Computed values

| Crystal | Space group | System | Method | Result |
|---|---|---|---|---|
| Cu | Fm-3m | adsorbed atomic B on the (111) surface, unreconstructed, with the B step (close-packed, with a triangular microfacet), on the vicinal (332) surface with terraces 11.7 Å wide, one B per 7.6 Å of step, with B at the step, in an fcc hollow, bonded to 1 Cu of the terrace and 2 Cu of the step's edge | DFT-PBEsol | height relative to the unrelaxed step edge 1.09 angstrom; lateral offset from the unrelaxed step edge toward the lower terrace -0.79 angstrom; shortest B-Cu interatomic distance 1.90 angstrom |
| Al | Fm-3m | solute Cu on the (111) surface, unreconstructed, with the B step (close-packed, with a triangular microfacet), on the vicinal (332) surface with terraces 13.1 Å wide, one Cu per 8.5 Å of step, with Cu attached to the step as an adatom | DFT-PBEsol | height relative to the unrelaxed step edge -0.46 angstrom; lateral offset from the unrelaxed step edge toward the lower terrace 1.99 angstrom; shortest Cu-Al interatomic distance 2.37 angstrom |